DFT results

crystal  case  theory  remark  PE vs. resting slab + distant projectile [eV]
monolayer hexagonal BN (h-BN), freestanding  one impact of a neutral 25 eV Kr atom, incident along the normal, aimed at a point 0.1 Å from the highest B atom, on a line that passes 0.10 Å from B at the top and 1.38 Å from N at the top, slab at 0 K, at the moment of the greatest force on the projectile  DFT (r2SCAN)  not checked against measurements; one trajectory, not a mean  9.91
uncovered alpha-Al$_2$O$_3$(0001) surface  one impact of a neutral 50 eV Ar atom, incident along the normal, aimed at a point 0.1 Å from the highest Al atom, on a line that passes 0.10 Å from Al at the top and 1.61 Å from O 0.1 Å below the top, slab at 0 K, at the moment of the greatest force on the projectile  RPBE on r2SCAN geometries  not checked against measurements; one trajectory, not a mean  24.52
Si(100)-(2×1), with one Cl on each dimer atom  one impact of a neutral 75 eV Ar atom, incident along the normal, aimed at a point 0.1 Å from the middle of the widest gap between the top atoms, on a line that passes 1.90 Å from Si 1.2 Å below the top and 0.15 Å from Si 2.5 Å below the top, slab at 0 K, at the moment of the greatest force on the projectile  RPBE on r2SCAN geometries  not checked against measurements; one trajectory, not a mean  35.39
Si$_3$N$_4$ (amorphous, with F and NH, rearranged)  one impact of a neutral 50 eV Ar atom, incident at 55° from the normal, on a line that passes 0.90 Å from H 0.7 Å above the top and 0.89 Å from N at the top, slab at 0 K, at the moment of the greatest force on the projectile  DFT (r2SCAN)  not checked against measurements; one trajectory, not a mean; a learned potential made the glass  14.06